Simulation summary

formula, symmetry, system, functional, result
NaYRuH6, No. 216, "under biaxial strain of -2.4% in the (111) plane, other dimensions fixed", r2SCAN, strain energy per atom 6.302 meV atom⁻¹; mean in-plane stress (negative in compression) -4.689 GPa
2H-tungsten(IV) selenide, -, "+3.6% shear, axes [11-20] and [0001]", r2SCAN+D3(BJ), strain energy per atom 1.392 meV atom⁻¹; τ 0.577 GPa